DFT results

formula & symmetry & method & remark & net magnetic moment [μB/atom] \\
\hline
NiCoSe₂ & R3̄m & PBEsol+SOC & - & 0.1 \\
Ta₂Al₅Co & Cmmm & r2SCAN & not the ground state & 0.4 \\